First-principles data

| crystal | case | method | remark | E_t − E_V (+1/-1, o-Hf0.5Zr0.5O2) [eV] | transition level below conduction band of orthorhombic Hf0.5Zr0.5O2 (+1/-1) [eV] | E(+1/-1) − E_V, with E_V of amorphous SiO2 [eV] | E_c − E(+1/-1), amorphous SiO2 [eV] |
|---|---|---|---|---|---|---|---|
| hydrogen at an interstitial site near the junction of orthorhombic-phase Hf0.5Zr0.5O2(100) and amorphous SiO2 | 4.1 Å into the orthorhombic Hf0.5Zr0.5O2 from interface 1, bonded to 1 O at charge +1, bonded to 1 Hf + 1 Zr at charge -1 | HSE06 | one site in one model; this method missed its lab check | 3.91 | 1.66 | 4.53 | 2.94 |